DFT results

Compound  Case  Theory  Remark  Energy of mixing from MoSTe and MoSeTe as such sheets [meV/atom]
Mo4Se3STe4  sheet  DFT (PBE)  doubtful: the cell and its end members may not have kept one structure  -2.032
Mo3Se2STe3  sheet  MACE-MPA-0 (machine-learned potential)  -  4.287